r2SCAN meta-GGA gives NaLiZnPbSe4 in Pc a lowest optical phonon at the zone centre (negative if imaginary) of 35.32 cm⁻¹.
r2SCAN meta-GGA predicts that Ge3Pb3C2 in Cm has a lowest optical phonon at the zone centre (negative if imaginary) of 31.57 cm⁻¹.
optB86b-vdW gives hydrogen bromide phase III a lowest optical phonon at the zone centre (negative if imaginary) of 46.40 cm⁻¹.
PET-OMat-S (machine-learned potential) predicts that CdGeAsSb in Cc, #9 (ε_biax = +2% in the (100) plane) has a lowest optical phonon at the zone centre (negative if imaginary) of 38.59 cm⁻¹.
DFT-LDA predicts that Sn2Bi2STe4 in P-3m1, #164 has a lowest optical phonon at the zone centre (negative if imaginary) of 27.30 cm⁻¹.
vdW-DF2 predicts that CsRbLi4BiSb in Pmm2 has a lowest optical phonon at the zone centre (negative if imaginary) of 37.04 cm⁻¹.
MACE-MPA-0 (machine-learned potential) gives Re2Al in I4/mmm, #139 a lowest optical phonon at the zone centre (negative if imaginary) of 112.2 cm⁻¹.
r²SCAN+D3(BJ) gives Ti3S3Se2Te in R3, #146 (keeping the Hf3S3Se2Te lattice) a lowest optical phonon at the zone centre (negative if imaginary) of 81.80 cm⁻¹.
HSE06 hybrid DFT predicts that L12 TiPd3 in Pm-3m (+3% uniaxial strain along [111]) has a lowest optical phonon at the zone centre (negative if imaginary) of 93.33 cm⁻¹.
MEAM (force field) gives manganese in R-3m, #166 (ε_biax = -2% in the (0001) plane) a lowest optical phonon at the zone centre (negative if imaginary) of 73.65 cm⁻¹.
r²SCAN+D3(BJ) predicts that MgGeP2O8 in C2/m (+2% uniaxial strain along [001], other dimensions held) has a lowest optical phonon at the zone centre (negative if imaginary) of 150.4 cm⁻¹, a mean electronic relative permittivity of 2.901 and a long-wavelength refractive index (mean over directions) of 1.703.
DFT (PBEsol) predicts that CuSnCl6 in R-3 has a lowest optical phonon at the zone centre (negative if imaginary) of 77.40 cm⁻¹.
r2SCAN meta-GGA predicts that In5Ga2P5As2 in R3m, #160 has a lowest optical phonon at the zone centre (negative if imaginary) of 31.01 cm⁻¹.
r2SCAN meta-GGA predicts that SRO in I4/mcm, #140 (under uniaxial strain of -1% in the [001] direction) has a lowest optical phonon at the zone centre (negative if imaginary) of -108.3 cm⁻¹.
DFT-LDA gives neon in Pm-3n, #223 a lowest optical phonon at the zone centre (negative if imaginary) of 45.71 cm⁻¹.
r2SCAN meta-GGA gives VFeF6 in R-3 (-2% biaxial strain in the (0001) plane) a lowest optical phonon at the zone centre (negative if imaginary) of 133.4 cm⁻¹.